Compound	Symmetry	Case	Functional	Bader charge of Au [e]	Magnetic moment of Au [μB]	Relaxation volume [Å³]	Shortest Au-Ta distance [Å]	Shortest Au-N distance [Å]
Ta4N3	I4/mmm	Au on N's site, vacancy-ordered rock-salt structure, the lowest of the inequivalent sites	r2SCAN meta-GGA	-1.50	0	18.8	2.47	3.11